Simulation summary

compound & system & functional & metastable transition level above valence band (+1/0) [eV] & metastable transition level above valence band (0/-1) [eV] \\
\hline
baddeleyite-type HfO₂ & N-Sn pair (N(O)–Sn(Hf)) & PBE0 & 2.14 & 2.07 \\